DFT results

Task: estimate the MACE-MPA-0 (machine-learned potential) result for Cu substituting for Ni in ZrNiSi [P4/nmm] (1 in 8).
Answer: substitutional energy 0.71 eV

Q: What does HISS give for the (100) surface of B₂NP [Pmn2₁, #31] (12.9 Å thin film)?
A: The calculated smallest direct gap is 2.551 eV.

Task: estimate the r2SCAN result for the (100) surface of SrCaCr₂O₈ [I4̄m2, #119] (3.7 Å thin film).
Answer: ionization potential 7.41 eV

Q: What does HSE12s give for the (110) surface of MgScAu2 [Fm-3m] (7.0 Å film)?
A: The vacuum work function is 3.76 eV.

Task: estimate the PBEsol result for substitutional Pb on the In site (site 6 of 7) in In₇GaAs₆Sb₂ [Pm, #6] (1 out of 14).
Answer: substitutional energy 0.99 eV

Task: estimate the HSE06 result for substitutional Mn on the Co site in Co₃CuS₈ [R3̄, #148] (1 out of 6).
Answer: total spin magnetic moment of the cell 4 Bohr magnetons and highest spin magnetic moment among all atomic sites 0.987 Bohr magnetons

Q: What does r2SCAN+rVV10 give for VPd₇ [I4/mmm, #139]?
A: The DOS near EF (about ±0.2 eV) is 0.851 states/eV per atom.

Task: estimate the PBEsol+DMFT result for substitutional Al on the Co site in Heusler FeCo₂Ge (1 out of 16).
Answer: largest persistent d-electron local moment in the paramagnet 2.559 Bohr magnetons and largest instantaneous d-shell magnetic moment 2.748 Bohr magnetons

Task: estimate the r2SCAN result for a neutral Ga-on-Ti antisite in TiZnGa [P-6m2] (36-atom cell).
Answer: avg. 1NN radial relaxation around the defect (+ outward, − inward) 0.001 Å and largest displacement of a host atom 0.068 Å

Task: estimate the PBEsol result for Na₃H₂I [Immm, #71].
Answer: transverse sound velocity vt of the polycrystalline aggregate 1.991 km/s and elastic Debye temperature θD 243.1 K

Task: estimate the GAM result for the (100) surface of ScTiTaO₆ [P4₂nm, #102] (7.1 Å thin film).
Answer: ionization potential 7.67 eV

Q: What does r2SCAN give for CaSnCd₂O₄ [Pmm2, #25]?
A: The ΔHf is -1.66 eV/atom.

Q: What does optB86b-vdW give for NaMg₇C₁₂ [C2/m, #12] (near configuration) (remark: doubtful: it includes the strain energy of another functional's geometry)?
A: The pairwise interaction energy ΔE_int (positive = repulsive) is -0.012 eV.

Q: What does PBEsol give for Au substituting for Co in HfCo2Al5 [I4/mmm] (1 in 8)?
A: The DOS near EF (about ±0.4 eV) is 0.421 states/eV per atom.

Task: estimate the LDA result for a neutral Se vacancy defect in Pb₄S₃Se [P1̄, #2] (pure-element reservoirs, 32-atom supercell) (remark: doubtful: it includes the strain energy of another functional's geometry).
Answer: ΔEf 2.37 eV

Task: estimate the HSE12 result for the (010) surface of Sn₅BiSe₆ [C2/m, #12] (12.4 Å thin film).
Answer: DOS near EF (about ±0.2 eV) 0.233 states/eV per atom

Task: estimate the HSE06+D3 result for a 2D form of CuBiSeTe [R3̄m, #166] (2L).
Answer: electron affinity (EA) 4.46 eV

Task: estimate the PBEsol result for Y3AuZn2Al2Ga [Amm2].
Answer: DOS near EF (about ±0.4 eV) 0.490 states/eV per atom and formation energy referenced to the P6̄2m phases of Y₃AuZn₂Al₃ and Y₃AuZn₂Ga₃ -3.035 meV per atom

Q: What does PBEsol+SOC give for the (100) surface of GdScSi [I4/mmm] (8.3 Å film)?
A: The net spin moment is 2.66 Bohr magnetons per atom.

Q: What does r2SCAN give for the (010) surface of CrZrTaC₃ [Imm2, #44] (4.5 Å thin film)?
A: The calculated band gap is 0.00 eV.

Q: What does r2SCAN give for a neutral Cu-on-In antisite in NbCuIn₂ [P4/mmm, #123] (simulation box of 32 atoms)?
A: The avg. 1NN radial relaxation around the defect (+ outward, − inward) is -0.081 Å and the largest displacement of a host atom is 0.136 Å.

Task: estimate the r2SCAN+SOC result for Ge substituting for C in Ta2GaC MAX phase [P63/mmc] (1 in 8).
Answer: DOS near EF (about ±0.4 eV) 0.385 states/eV per atom

Task: estimate the r2SCAN+D3(BJ) result for AuAg₂S₂ [I4/mmm, #139].
Answer: DOS near EF (about ±0.4 eV) 0.218 states/eV per atom

Q: What does v2-sregTM give for the (101̄0) surface of Mo₂PtC [P3̄m1, #164] (5.0 Å thin film)?
A: The vacuum work function is 4.36 eV.